Computed values

orthorhombic Ni2Ge3Si (space group Aem2), under 4.5 GPa by MACE-MPA-0 (machine-learned potential) -> V/N 14.3 Å³/atom
orthorhombic Rh (space group Cmcm) by MEAM (force field) -> total energy with respect to the face-centered cubic phase 133.9 meV per atom
orthorhombic Ti4PtCu3 (space group Pmm2) by MGGAC -> mean density of states in a window of roughly ±0.2 eV centred on EF 0.563 states/eV per atom
monoclinic HfPtSe4 (space group C2/m) by RPA@r2SCAN -> formation energy per atom -0.87 eV/atom
hexagonal BeSe (space group P63/mmc), under 2 GPa by evGW0@r2SCAN -> calculated minimum direct band gap 3.553 eV [observed: BeSe (zincblende, F-43m) at ambient pressure: smallest direct gap 5.5 eV (direct gap at zone centre)]
rhombohedral Cd2PCl (space group R3m) by PBEsol -> minimum optical phonon frequency ω_min at the Γ point (imaginary modes negative) 33.22 cm^-1
BaCaCdSb2 (space group Cmc21), +2% uniaxial strain along [100] by PBEsol -> V/N 32.2 Å³/atom
tetragonal Mn3Pd4In (space group I4/mmm), under 2 GPa by PBEsol (remark: not the ground state) -> unit-cell edge length a 4.090 Å, cell length c 14.15 Å, volumetric mass density 9.895 g/cc, mean NN distance 2.677 Å, d_min(In–first shell) 2.749 Å, maximum first-shell bond length around indium 2.892 Å
O'3-NaNiO2 (space group C2/m), -0.75% equibiaxial strain in (001) by LDA+U -> magnetic moment 0.25 μB/atom
cubic Ga (space group Pa-3) by HSE12s -> calculated energy gap 0.00 eV [observed: Ga (phase not stated): band gap 0 eV (a metal, no gap)]
monoclinic In2VF6 (space group C2/m), AFM stacking of FM (110) layers by HSE06 -> largest local magnetic moment (spin contribution) 1.026 μ_B
rhombohedral Cd3SnSeTe3 (space group R3m) by LDA -> V/N 26.2 Å³/atom